First-principles data

With LAK on r²SCAN geometries, we obtain for an O atom (bonded to 1 Ga and 3 Zn at 1.87 to 2.11 Å) in non-crystalline In–Ga–Zn oxide with [In]:[Ga]:[Zn] = 1:3:6 (defect-free, quenched sample 7) (remark: such values missed their lab check; a learned potential made the glass) a ¹⁷O quadrupolar coupling constant C_Q of 2.59 MHz.

With r²SCAN with semicore states, we obtain for an O atom (bonded to 2 In and 1 Ga at 1.86 to 2.13 Å) in amorphous InGaO_x (In/Ga = 1/5) (defect-free, quenched sample 8) (remark: such values missed their lab check; a learned potential made the glass) a ¹⁷O quadrupolar coupling constant C_Q of 5.23 MHz.

Calculations on an O atom (bonded to 3 In and 1 Ga; 3.83 Å from the defect) at interstitial H (charge +1; as a hydroxyl; nearest metals Ga at 2.4 Å, Ga at 2.4 Å, Ga at 2.4 Å, In at 2.8 Å and In at 2.9 Å) in amorphous InGaO_x (In/Ga = 2/1) with HSE06 on r²SCAN geometries (remark: such values missed their lab check; a learned potential made the glass) yield a ¹⁷O quadrupolar coupling constant C_Q of 3.27 MHz.

With LAK on r²SCAN geometries, we obtain for an O atom (bonded to 2 Ga and 2 Zn at 1.88 to 2.11 Å) in amorphous GaZnO_x (Ga/Zn = 1/1) (defect-free, quenched sample 3) (remark: such values missed their lab check; a learned potential made the glass; the sign means little, as η is near 1) a ¹⁷O quadrupolar coupling constant C_Q of -2.30 MHz.

With r2SCAN meta-GGA, we obtain for an O atom (bonded to 2 Ga and 1 Zn; 2.74 Å from the defect) at an O vacancy (charge 0; the missing O was bonded to 2 Ga and 1 Zn; nearest metals Ga at 1.4 Å, Ga at 1.7 Å, Zn at 2.3 Å, Ga at 3.1 Å and Ga at 3.1 Å) in amorphous GaZnO_x (Ga/Zn = 2/1) (remark: such values missed their lab check; a learned potential made the glass) a ¹⁷O quadrupolar coupling constant C_Q of 5.90 MHz and a quadrupolar asymmetry parameter ηQ of 0.31.

With HSE06 on r²SCAN geometries, we obtain for an O atom (bonded to 4 Zn; 3.93 Å from the defect) at interstitial H (charge -1; as H on metal; nearest metals Zn at 1.6 Å, Zn at 1.7 Å, Ga at 2.7 Å, Zn at 3.0 Å and Ga at 3.5 Å) in amorphous GaZnO_x (Ga/Zn = 1/2) (remark: such values missed their lab check; a learned potential made the glass; usually not the lowest form at this charge; includes a lasting rearrangement of the glass) a ¹⁷O quadrupolar coupling constant C_Q of 1.72 MHz.

With LAK on r²SCAN geometries, we obtain for an O atom (bonded to 3 In and 1 Zn; 3.24 Å from the defect) at interstitial H (charge -1; as H on metal; nearest metals Zn at 1.9 Å, In at 1.9 Å, Zn at 2.1 Å, Zn at 2.2 Å and In at 3.4 Å) in non-crystalline In–Ga–Zn oxide with [In]:[Ga]:[Zn] = 2:1:3 (remark: such values missed their lab check; a learned potential made the glass; usually not the lowest form at this charge; includes a lasting rearrangement of the glass) a ¹⁷O quadrupolar coupling constant C_Q of -0.95 MHz.

Calculations on an O atom (bonded to 3 Ga at 1.84 to 2.03 Å) in Ga2O3 (amorphous) (defect-free, quenched sample 5) with r²SCAN with semicore states (remark: such values missed their lab check; a learned potential made the glass) yield a ¹⁷O quadrupolar coupling constant C_Q of 5.71 MHz.

With HSE06 on r²SCAN geometries, we obtain for an O atom (bonded to 3 In and 1 Ga; 3.04 Å from the defect) at an O vacancy (charge +2; the missing O was bonded to 3 In; nearest metals In at 2.1 Å, In at 2.3 Å, In at 2.4 Å, In at 3.0 Å and In at 3.2 Å) in non-crystalline In–Ga–Zn oxide with [In]:[Ga]:[Zn] = 5:1:6 (remark: such values missed their lab check; a learned potential made the glass) a ¹⁷O quadrupolar coupling constant C_Q of -2.06 MHz.

With r2SCAN meta-GGA, we obtain for an O atom (bonded to 1 In and 3 Zn; 3.13 Å from the defect) at an O vacancy with one H 4.2 Å away (charge -1; as H on metal; the missing O was bonded to 2 In and 2 Zn; the metals nearest to the vacant site are In at 1.6 Å, Zn at 2.0 Å, Zn at 2.5 Å, In at 3.1 Å and Zn at 3.3 Å) in amorphous In-Zn oxide (In:Zn = 1:2) (remark: such values missed their lab check; a learned potential made the glass; it may ionize in a larger cell; metals trap two of the electrons, and in HSE06 such forms are almost never as stable as charge +1) a ¹⁷O quadrupolar coupling constant C_Q of -2.52 MHz and a quadrupolar asymmetry parameter ηQ of 0.13.

With r2SCAN meta-GGA, we obtain for an O atom (neighbours Zn at 1.94 Å (which has 4 O), In at 2.05 Å (4 O), In at 2.10 Å (5 O); 3.28 Å from the defect) at an O vacancy holding one H (charge +1; as H on metal; the missing O was bonded to 1 In and 2 Zn; nearest metals Zn at 1.9 Å, In at 1.9 Å, Zn at 2.4 Å, In at 3.4 Å and In at 3.5 Å) in amorphous In-Zn oxide (In:Zn = 2:1) (remark: such values missed their lab check; a learned potential made the glass; the sign means little, as η is near 1) a ¹⁷O quadrupolar coupling constant C_Q of -3.22 MHz and a quadrupolar asymmetry parameter ηQ of 0.98.

With LAK on r²SCAN geometries, we obtain for an O atom (bonded to 2 In and 1 Ga at 1.90 to 2.10 Å) in amorphous In-Ga oxide (In:Ga = 3:1) (defect-free, quenched sample 6) (remark: such values missed their lab check; a learned potential made the glass) a ¹⁷O quadrupolar coupling constant C_Q of 4.96 MHz.

With LAK on r²SCAN geometries, we obtain for an O atom (bonded to 2 Ga and 1 Zn; 2.65 Å from the defect) at an O vacancy holding one H (charge -1; as H on metal; the missing O was bonded to 2 In, 1 Ga and 1 Zn; nearest metals Ga at 2.1 Å, In at 2.1 Å, Zn at 2.5 Å, In at 2.5 Å and In at 3.6 Å) in non-crystalline In–Ga–Zn oxide with [In]:[Ga]:[Zn] = 3:2:1 (remark: such values missed their lab check; a learned potential made the glass; metals trap two of the electrons, and in HSE06 such forms are almost never as stable as charge +1; includes a lasting rearrangement of the glass) a ¹⁷O quadrupolar coupling constant C_Q of 3.05 MHz.

With LAK on r²SCAN geometries, we obtain for an O atom (bonded to 4 In and 1 Zn at 2.08 to 2.53 Å) in non-crystalline In–Ga–Zn oxide with [In]:[Ga]:[Zn] = 4:1:1 (defect-free, quenched sample 5) (remark: such values missed their lab check; a learned potential made the glass) a ¹⁷O quadrupolar coupling constant C_Q of -0.95 MHz.

With r2SCAN meta-GGA, we obtain for an O atom (of a hydroxyl; neighbours Ga at 1.95 Å (which has 4 O), Zn at 2.23 Å (5 O), In at 2.42 Å (5 O); H at 0.984 Å; 0.98 Å from the defect) at an O vacancy holding two H (charge +2; as one H on metal and a hydroxyl; the missing O was bonded to 1 In, 1 Ga and 1 Zn; nearest metals Ga at 2.0 Å, In at 2.2 Å, Zn at 2.2 Å, Ga at 3.2 Å and Ga at 3.8 Å) in non-crystalline In–Ga–Zn oxide with [In]:[Ga]:[Zn] = 1:4:1 (remark: such values missed their lab check; a learned potential made the glass) a ¹⁷O quadrupolar coupling constant C_Q of -4.88 MHz and a quadrupolar asymmetry parameter ηQ of 0.79.

With HSE06 on r²SCAN geometries, we obtain for an O atom (bonded to 1 Ga and 3 Zn; 2.98 Å from the defect) at an O vacancy (charge 0; the missing O was bonded to 4 Zn; nearest metals Zn at 1.6 Å, Zn at 1.7 Å, Zn at 1.9 Å, Zn at 2.4 Å and Zn at 3.1 Å) in amorphous GaZnO_x (Ga/Zn = 1/5) (remark: such values missed their lab check; a learned potential made the glass; the sign means little, as η is near 1) a ¹⁷O quadrupolar coupling constant C_Q of 2.99 MHz.

With LAK on r²SCAN geometries, we obtain for an O atom (bonded to 2 In and 1 Ga; 3.92 Å from the defect) at interstitial H (charge -1; as H on metal; nearest metals In at 1.7 Å, In at 3.0 Å, Ga at 3.1 Å, Ga at 3.3 Å and Ga at 3.6 Å) in amorphous In-Ga-Zn oxide (In:Ga:Zn = 2:3:1) (remark: such values missed their lab check; a learned potential made the glass; usually not the lowest form at this charge) a ¹⁷O quadrupolar coupling constant C_Q of 4.56 MHz.

With r2SCAN meta-GGA, we obtain for an O atom (bonded to 2 Ga and 1 Zn; 3.56 Å from the defect) at interstitial H (charge +1; as a hydroxyl; nearest metals Ga at 2.4 Å, Zn at 2.6 Å, In at 3.0 Å, Ga at 3.1 Å and Zn at 3.3 Å) in non-crystalline In–Ga–Zn oxide with [In]:[Ga]:[Zn] = 1:3:2 (remark: such values missed their lab check; a learned potential made the glass) a ¹⁷O quadrupolar coupling constant C_Q of 5.66 MHz and a quadrupolar asymmetry parameter ηQ of 0.39.

With r2SCAN meta-GGA, we obtain for an O atom (bonded to 1 In and 3 Ga; 3.14 Å from the defect) at an O vacancy holding one H (charge -1; as H on metal; the missing O was bonded to 2 In, 1 Ga and 1 Zn; nearest metals In at 1.8 Å, Zn at 1.9 Å, Ga at 2.3 Å, In at 2.6 Å and Zn at 3.0 Å) in InGaZnO4 (amorphous) (remark: such values missed their lab check; a learned potential made the glass; it may ionize in a larger cell; metals trap two of the electrons, and in HSE06 such forms are almost never as stable as charge +1) a ¹⁷O quadrupolar coupling constant C_Q of -2.94 MHz and a quadrupolar asymmetry parameter ηQ of 0.76.

With r2SCAN meta-GGA, we obtain for an O atom (bonded to 2 In and 2 Ga; to 2 In and 1 Ga without the defect; 3.16 Å from the defect) at interstitial H (charge +1; as a hydroxyl; nearest metals Zn at 2.3 Å, In at 2.6 Å, In at 2.6 Å, In at 2.6 Å and In at 3.0 Å) in non-crystalline In–Ga–Zn oxide with [In]:[Ga]:[Zn] = 3:1:1 (remark: such values missed their lab check; a learned potential made the glass; the structure isn't a minimum in HSE06; includes a lasting rearrangement of the glass) a ¹⁷O quadrupolar coupling constant C_Q of 4.24 MHz and a quadrupolar asymmetry parameter ηQ of 0.63.

With r2SCAN meta-GGA, we obtain for an O atom (neighbours In at 2.07 Å (which has 4 O), In at 2.08 Å (5 O), In at 2.14 Å (6 O), In at 2.43 Å (6 O); 2.52 Å from the defect) at an O vacancy holding two H (charge 0; as two H on metals; the missing O was bonded to 2 In and 2 Zn; nearest metals Zn at 2.0 Å, In at 2.1 Å, Zn at 2.5 Å, In at 2.7 Å and In at 3.4 Å) in amorphous InZnO_x (In/Zn = 1/1) (remark: such values missed their lab check; a learned potential made the glass; the structure isn't a minimum in HSE06; the sign means little, as η is near 1) a ¹⁷O quadrupolar coupling constant C_Q of -1.90 MHz and a quadrupolar asymmetry parameter ηQ of 0.93.

Calculations on an O atom (neighbours Zn at 1.96 Å (which has 4 O), In at 2.12 Å (6 O), In at 2.22 Å (6 O), In at 2.32 Å (5 O); 2.15 Å from the defect) at an O vacancy (charge 0; the missing O was bonded to 3 In and 1 Zn; nearest metals In at 1.8 Å, Zn at 2.1 Å, In at 2.3 Å, In at 2.3 Å and Ga at 3.3 Å) in non-crystalline In–Ga–Zn oxide with [In]:[Ga]:[Zn] = 2:1:1 with LAK on r²SCAN geometries (remark: such values missed their lab check; a learned potential made the glass) yield a ¹⁷O quadrupolar coupling constant C_Q of -2.59 MHz and a quadrupolar asymmetry parameter ηQ of 0.70.

With r2SCAN meta-GGA, we obtain for an O atom (bonded to 2 Ga and 1 Zn; 3.83 Å from the defect) at interstitial H (charge +1; as a hydroxyl; nearest metals Ga at 2.4 Å, Ga at 2.4 Å, Ga at 2.8 Å, Ga at 3.0 Å and Ga at 3.1 Å) in amorphous GaZnO_x (Ga/Zn = 5/1) (remark: such values missed their lab check; a learned potential made the glass) a ¹⁷O quadrupolar coupling constant C_Q of 5.30 MHz and a quadrupolar asymmetry parameter ηQ of 0.40.

Calculations on an O atom (bonded to 3 Ga; 3.93 Å from the defect) at an O vacancy holding one H (charge -1; as H on metal; the missing O was bonded to 1 In and 3 Ga; nearest metals Ga at 1.4 Å, Ga at 2.0 Å, Ga at 2.3 Å, In at 3.1 Å and Ga at 3.3 Å) in amorphous InGaO_x (In/Ga = 1/2) with r2SCAN meta-GGA (remark: such values missed their lab check; a learned potential made the glass; metals trap two of the electrons, and in HSE06 such forms are almost never as stable as charge +1) yield a ¹⁷O quadrupolar coupling constant C_Q of 3.33 MHz and a quadrupolar asymmetry parameter ηQ of 0.74.